Calculated properties

monoclinic GeSiN2O (Cm, No. 8), under biaxial strain of -0.75% in the (100) plane; PBEsol; softest optical mode frequency at q = 0 (negative if unstable): 211.6 1/cm; orientationally averaged electronic relative permittivity ε_r,∞: 3.729; orientationally averaged refractive index in the long-wavelength limit: 1.931